ZrRh5 [Cmmm, orthorhombic] by LDA -> density of states within about 0.2 eV of the Fermi energy 1.172 states/eV per atom
InAl2C [R-3m, rhombohedral] by HSE06 -> density of states within about 0.2 eV of the Fermi energy 0.108 states/eV per atom
rock-salt TaC, -0.8% equibiaxial strain in (001) by WC -> density of states within about 0.2 eV of the Fermi energy 0.308 states/eV per atom, average electron speed at the Fermi level 9.709 10⁵ m/s
Pt4Al5Ge [Cmmm, orthorhombic], constrained to the Ru4Al5Ge lattice by vdW-DF-C09 -> density of states within about 0.2 eV of the Fermi energy 0.249 states/eV per atom
MgLa3Ru [Pm-3m] by r2SCAN-L -> density of states within about 0.2 eV of the Fermi energy 0.999 states/eV per atom
CuO [Cmce], started as Cmce by rev-vdW-DF2 -> density of states within about 0.2 eV of the Fermi energy 0.764 states/eV per atom
Mn4NbGa3 [I4/mmm, tetragonal] by MS1 -> density of states within about 0.2 eV of the Fermi energy 0.424 states/eV per atom, spin polarization ratio near the Fermi energy -9.73 %, largest on-site spin moment 3.345 Bohr magnetons
Pt8Ge [I4/mmm, tetragonal], constrained to the Ru8Ge lattice by PBEsol -> density of states within about 0.2 eV of the Fermi energy 0.857 states/eV per atom
HfVS2Se2 [P-3m1, trigonal], constrained to the HfTaS2Se2 lattice by r2SCAN+rVV10 -> density of states within about 0.2 eV of the Fermi energy 0.283 states/eV per atom, spin polarization ratio near the Fermi energy 84.71 %, second-order elastic constant C11 85.18 GPa, second-order elastic constant C12 60.63 GPa, second-order elastic constant C13 5.45 GPa, second-order elastic constant C33 27.96 GPa
MoW2Al6 [C222, orthorhombic], under 6 GPa by PBEsol+SOC -> density of states within about 0.2 eV of the Fermi energy 0.648 states/eV per atom
Sc4NiPd2Zn [R-3m] by r2SCAN -> density of states within about 0.2 eV of the Fermi energy 0.670 states/eV per atom, Voigt–Reuss–Hill shear modulus 33.05 GPa, Hill-averaged Young's modulus 90.03 GPa, second-order elastic constant C11 159.4 GPa, second-order elastic constant C12 87.62 GPa, second-order elastic constant C13 80.02 GPa
Co5PbGe [P4/mmm, tetragonal] by r2SCAN (remark: doubtful: the cell isn't fully relaxed) -> density of states within about 0.2 eV of the Fermi energy 1.031 states/eV per atom, spin polarization ratio near the Fermi energy -61.64 %, largest on-site spin moment 2.023 Bohr magnetons